Calculated properties

At the HSE06 level, germanium replacing selenium in monoclinic arsenic selenide [C2/m] (4i site, CN = 3 (As), mean d = 2.64 Å) shows a nearest-neighbour Ge–As distance, charge state 0 of 2.49 Å, a Ge off-site displacement, q = 0 of 0.73 Å, a nearest-neighbour Ge–As distance, charge state -2 of 2.49 Å and a Ge off-site displacement, q = -2 of 0.14 Å. At the DD-RSH-CAM level, germanium replacing gallium in CuAu-ordered Ga0.5Al0.5As [P-4m2] (atomically ordered alloy) shows a nearest-neighbour Ge–As distance, charge state +1 of 2.45 Å, a Ge off-site displacement, q = +1 of 0.01 Å, a nearest-neighbour Ge–As distance, charge state -1 of 2.48 Å and a Ge off-site displacement, q = -1 of 1.42 Å.